DFT results

- non-crystalline In–Ga–Zn oxide with [In]:[Ga]:[Zn] = 4:2:3, O atom (bonded to 3 In; to 3 In and 1 Zn without the defect; 2.64 Å from the defect) at an O vacancy holding one H (charge +1; as H on metal; the missing O was bonded to 1 In, 1 Ga and 2 Zn; nearest metals Ga at 1.7 Å, Zn at 2.1 Å, In at 2.5 Å, Zn at 2.8 Å and Zn at 3.5 Å): r2SCAN (remark: such values missed their lab check; a learned potential made the glass) nuclear quadrupole coupling constant C_Q of ¹⁷O 4.70 MHz, ηQ 0.49